Computed values

Li$_2$Cu$_5$Zn$_5$ (space group #12) | phonons alone in r2SCAN, at 300 K | mean free path of conduction electrons at room temperature with the r2SCAN meta-GGA: 15.9 nm
SmRh (space group #221) | phonons alone in r2SCAN, at 300 K | mean free path of conduction electrons at room temperature with the r2SCAN meta-GGA: 14.5 nm
Zr$_4$AlN$_2$ (space group #63) | phonons alone in r2SCAN, at 300 K | mean free path of conduction electrons at room temperature with the r2SCAN meta-GGA: 5.4 nm
Tb$_3$Dy$_2$Te$_6$ (space group #12) | phonons alone in r2SCAN, at 300 K | mean free path of conduction electrons at room temperature with the r2SCAN meta-GGA: 5.5 nm
NiPt$_3$Si$_4$ (space group #6) | phonons alone in r2SCAN, at 300 K | mean free path of conduction electrons at room temperature with the r2SCAN meta-GGA: 8.4 nm
D022 HfGa$_3$ | phonons alone in r2SCAN, at 300 K | mean free path of conduction electrons at room temperature with the r2SCAN meta-GGA: 13.6 nm
SrCdTl (space group #12) | phonons alone in r2SCAN, at 300 K | mean free path of conduction electrons at room temperature with the r2SCAN meta-GGA: 6.4 nm
SrPd$_2$Zn$_3$ (space group #191) | phonons alone in r2SCAN, at 300 K | mean free path of conduction electrons at room temperature with the r2SCAN meta-GGA: 9.3 nm